Calculated properties

compound & space group & system & method & remark & result \\
\hline
monoclinic HfO$_{2}$ & - & interstitial Ti (Ti$_{\mathrm{i}}$), net spin moment: 1 μB for charge -1, 0 μB for charge -2 & DD-r2SCAN & the host also self-traps holes; such values missed their lab check & vertical PL energy, valence band hole captured by the defect at q = -2 5.37 eV \\
4H-SiC & P6$_{3}$mc & Mg-vacancy pair (Mg$_{\mathrm{Si}}$–V$_{\mathrm{C}}$), hexagonal C site plus cubic (k) Si site, M(q = 0) = 0 μ_B, M(q = -1) = 1 μ_B & DFT-HSE06 & such energies were too low in their lab check & vertical emission energy for radiative electron capture at charge state 0 0.45 eV; E$_{abs}$ for electron photoemission to the conduction band from q = -1 (vertical) 1.36 eV; vertical PL energy, valence band hole captured by the defect at q = -1 1.78 eV; vertical photoionisation energy for hole release from charge state 0 2.69 eV \\
diamond-cubic Ge & - & Sb–vacancy pair (Sb$_{\mathrm{Ge}}$–V$_{\mathrm{Ge}}$), net spin moment: 1 μB for charge 0, 2 μB for charge -1 & HISS & the spin is unsure; such values missed their lab check & vertical emission energy for radiative electron capture at charge state 0 0.64 eV; E$_{abs}$ for electron photoemission to the conduction band from q = -1 (vertical) 0.85 eV; vertical PL energy, valence band hole captured by the defect at q = -1 0.21 eV; vertical photoionisation energy for hole release from charge state 0 0.42 eV \\
diamond cubic Si & Fd-3m & Pt on Si's site next to interstitial Na, net spin 0 μB at charge +1 and 1 μB at charge 0 & DFT-HSE06 & the spin is unsure; such energies were too low in their lab check & vertical emission energy for radiative electron capture at charge state +1 0.47 eV; E$_{abs}$ for electron photoemission to the conduction band from q = 0 (vertical) 0.77 eV; vertical PL energy, valence band hole captured by the defect at q = 0 0.37 eV; vertical photoionisation energy for hole release from charge state +1 0.67 eV \\
monoclinic ZrO$_{2}$ & - & interstitial H (H$_{\mathrm{i}}$), spin magnetic moments of 1 and 0 μB in charge states 0 and -1, respectively, metastable in charge state 0 & DFT-HSE06 & one charge is never the lowest (negative U); such energies were too low in their lab check & vertical emission energy for radiative electron capture at charge state 0 0.79 eV; E$_{abs}$ for electron photoemission to the conduction band from q = -1 (vertical) 4.30 eV \\
alpha-GaN & - & gallium–nitrogen divacancy (V$_{\mathrm{Ga}}$–V$_{\mathrm{N}}$), net spin moment: 2 μB for charge +2, 1 μB for charge +1 & DD-r2SCAN & such values missed their lab check & vertical emission energy for radiative electron capture at charge state +2 1.96 eV; E$_{abs}$ for electron photoemission to the conduction band from q = +1 (vertical) 3.17 eV; vertical PL energy, valence band hole captured by the defect at q = +1 0.53 eV; vertical photoionisation energy for hole release from charge state +2 1.73 eV \\
zinc-blende SiGe & - & Sb-vacancy pair (Sb$_{\mathrm{Si}}$–V$_{\mathrm{Ge}}$), atomically ordered alloy, net magnetization 1 μB/cell (q = 0), 0 μB/cell (q = -1) & DFT-r2SCAN & the same atoms are lower as another defect; may be a broken-symmetry spin state; it has rearranged away from the named sites; a lower electronic state was found; such energies were too low in their lab check & vertical emission energy for radiative electron capture at charge state 0 0.27 eV; vertical photoionisation energy for hole release from charge state 0 0.50 eV \\
2H-AlN & - & vacancy on the N sublattice (V$_{\mathrm{N}}$), net spin moment: 1 μB for charge +2, 0 μB for charge +1 & DFT-HSE06 & such energies were too low in their lab check & vertical emission energy for radiative electron capture at charge state +2 3.42 eV; vertical photoionisation energy for hole release from charge state +2 2.17 eV \\